tetragonal Ti2SiGeO8 (I-4m2, #119) was studied in PBEsol, where its elastic Debye temperature equals 694.8 K.